Computed values

NiCuSn2 (P-3m1, No. 164) by DFT (PBEsol) -> DOS near EF (about ±0.2 eV) 0.389 states/eV per atom, mean magnitude of the group velocity on the Fermi surface 8.693 10⁵ m/s
Ti3TaSi2Ge2 (Pmmm, No. 47) by DFT (PBEsol) -> DOS near EF (about ±0.2 eV) 0.611 states/eV per atom
ε-Cu3Sn (Pmmn, No. 59), (001) plane strained biaxially by +0.75% by RPBE -> DOS near EF (about ±0.2 eV) 0.254 states/eV per atom
Zr2Al (I4/mcm, No. 140), (001) plane strained biaxially by -0.8% by DFT (PBEsol) -> DOS near EF (about ±0.2 eV) 1.077 states/eV per atom, energy difference ΔE with respect to the unstrained lattice 0.836 meV per atom, average in-plane stress (σxx + σyy)/2 (tensile > 0) -0.853 GPa
NiAg3 (Pm-3m) by DFT (PBE) (remark: doubtful) -> DOS near EF (about ±0.2 eV) 0.507 states/eV per atom
AgAu5AlSn (R3m, No. 160) by PW91 -> DOS near EF (about ±0.2 eV) 0.290 states/eV per atom
CdGePAs (R3m), at 2 GPa by DFT-LDA -> DOS near EF (about ±0.2 eV) 0.191 states/eV per atom, mean magnitude of the group velocity on the Fermi surface 4.248 10⁵ m/s
KNaPbN2 (P-4m2), +1.5% uniaxial strain along [110] by rSCAN (remark: doubtful) -> DOS near EF (about ±0.2 eV) 0.092 states/eV per atom